First-principles data

PBE+D3(BJ) gives TaW3S4Se4 (space group P3m1) (-1.5% [1-100] uniaxial strain, lateral dimensions fixed) a DOS near E_F (about ±0.4 eV) of 0.197 states/eV per atom, a strain-induced change in total energy of 2.941 meV atom⁻¹ and a uniaxial normal stress (compression negative) of -3.354 GPa. r²SCAN gives ordered FeSn0.5Si0.5 (space group P-6m2) a DOS near E_F (about ±0.4 eV) of 0.575 states/eV per atom, a spin polarization ratio near the Fermi energy of -18.99 % and a highest spin moment of any atom of 2.026 μ_B. GGA-PBEsol predicts that HfTi3AlN3 (space group P-6m2) (+2% strain applied along the [11-20] axis) has a DOS near E_F (about ±0.4 eV) of 0.296 states/eV per atom, a strain-induced change in total energy of 4.977 meV atom⁻¹ and a uniaxial normal stress (compression negative) of 6.675 GPa. DFT-LDA predicts that TiIrO4 (space group P2_1/c) (-1.5% strain applied along the [001] axis) has a DOS near E_F (about ±0.4 eV) of 0.379 states/eV per atom. DFT-LDA gives Li3FeN2 (space group Ibam) (+2.4% uniaxial strain along [010]) a DOS near E_F (about ±0.4 eV) of 0.433 states/eV per atom, a spin polarization ratio near the Fermi energy of -8.66 % and a highest spin moment of any atom of 0.174 μ_B. GFN1-xTB (tight binding) gives TaMo3S8 (space group Imm2) (+0.5% strain applied along the [010] axis) a DOS near E_F (about ±0.4 eV) of 0.320 states/eV per atom. GGA-PBEsol gives B2 MnNi (+1.2% biaxial strain parallel to (110)) (remark: not the ground state) a DOS near E_F (about ±0.4 eV) of 0.834 states/eV per atom and a highest spin moment of any atom of 3.342 μ_B. r²SCAN predicts that AgIn (space group C2/m) has a DOS near E_F (about ±0.4 eV) of 0.317 states/eV per atom. SCAN gives Ge2C (space group P3m1) (at p = 4 GPa) a DOS near E_F (about ±0.4 eV) of 0.140 states/eV per atom. GGA-PBEsol gives MnFeNi (space group Cm) a DOS near E_F (about ±0.4 eV) of 1.369 states/eV per atom and a highest spin moment of any atom of 1.744 μ_B. GGA-PBE gives Ti4CoNi3Si4 (space group Pm) (+1% biaxial strain parallel to (001)) a DOS near E_F (about ±0.4 eV) of 0.659 states/eV per atom, a strain-induced change in total energy of 2.338 meV atom⁻¹ and an average in-plane stress (tensile positive) of 2.940 GPa. GGA-PBEsol predicts that ScRh6C2S2 (space group Pm) (+2% biaxial strain in the (100) plane) has a DOS near E_F (about ±0.4 eV) of 0.575 states/eV per atom, a strain-induced change in total energy of 4.313 meV atom⁻¹ and an average in-plane stress (tensile positive) of 2.459 GPa. GGA-PBEsol predicts that Hf5N5O2 (space group C2/m) (-1.5% uniaxial strain along [010], other dimensions held) has a DOS near E_F (about ±0.4 eV) of 0.113 states/eV per atom, a strain-induced change in total energy of 4.890 meV atom⁻¹ and a uniaxial normal stress (compression negative) of -9.078 GPa. revTPSS gives ZrSi (space group Cmcm) a DOS near E_F (about ±0.4 eV) of 0.436 states/eV per atom. GGA-PBEsol gives SnSi5C3Ge3 (space group Cm) a DOS near E_F (about ±0.4 eV) of 0.240 states/eV per atom. vdW-DF-cx gives MnPt6Ni5 (space group P4/mmm) a DOS near E_F (about ±0.4 eV) of 1.414 states/eV per atom, a spin polarization ratio near the Fermi energy of -35.44 % and a highest spin moment of any atom of 3.738 μ_B. SCAN gives NaNb4O5F (space group P4/mmm) a DOS near E_F (about ±0.4 eV) of 0.196 states/eV per atom. GGA-PBE predicts that ZrTaTi6Si8 (space group Pmm2) (at p = 8 GPa) has a DOS near E_F (about ±0.4 eV) of 0.559 states/eV per atom. r²SCAN predicts that ordered PdCo3Ge0.5Si3.5 (space group Pm) has a DOS near E_F (about ±0.4 eV) of 0.352 states/eV per atom. GFN1-xTB (tight binding) gives LiTi2O4 spinel (+1.5% biaxial strain parallel to (001)) a DOS near E_F (about ±0.4 eV) of 0.508 states/eV per atom, a strain-induced change in total energy of 1.750 meV atom⁻¹ and an average in-plane stress (tensile positive) of 2.156 GPa. PBE+D3(BJ) predicts that TaW3S6Te2 (space group P3m1) (+1.5% strain applied along the [1-100] axis) (remark: doubtful) has a DOS near E_F (about ±0.4 eV) of 0.248 states/eV per atom. DFT-LDA gives S (space group Pmma) a DOS near E_F (about ±0.4 eV) of 0.416 states/eV per atom. r²SCAN predicts that TiTaNb2Ni8 (space group R3m) has a DOS near E_F (about ±0.4 eV) of 1.255 states/eV per atom. vdW-DF-C09 gives FeZrN2Cl (space group F222) (remark: doubtful) a DOS near E_F (about ±0.4 eV) of 0.450 states/eV per atom.